Computed values

Au₃Sn₂ (space group Fdd2) | TM (remark: doubtful: it includes the strain energy of another functional's geometry) | formation energy from the elements: -0.11 eV atom⁻¹